harmonic transition-state theory on r2SCAN+rVV10//rev-vdW-DF2 predicts that TaCl5* → TaCl4* + Cl* on TaSi2(10-12), Si-terminated, 6.5 CH3 nm⁻² precoverage (1.53 nm² cell) (remark: the same calculation in rev-vdW-DF2 missed its lab check on clean surfaces' barriers; the surface itself rearranges; the layer rearranges into a higher form than its reference, and a lower one may exist; getting through the layer probably has a higher barrier; no saddle, and the path may rise further; may be too fast, as any rise to the separated fragments isn't counted) has a log₁₀ of the forward rate constant kf (s⁻¹) at 200 °C of 2.6, a log₁₀ of the forward rate constant kf (s⁻¹) at 300 °C of 3.8, a log₁₀ of the forward rate constant kf (s⁻¹) at 400 °C of 4.7 and a log10 of the probability of reaction per impinging gas molecule at 300 °C, provided the layer does not block it of -6.4.